r2SCAN+rVV10 run on BaSrTeS (R3m, no. 160) finished: bulk-to-shear modulus ratio = 1.67, longitudinal wave speed cL = 4.00 km s⁻¹, transverse wave speed cT = 2.31 km s⁻¹, Debye-averaged speed of sound = 2.56 km s⁻¹, T_Debye = 234 K, κ_min = 0.45 W m⁻¹ K⁻¹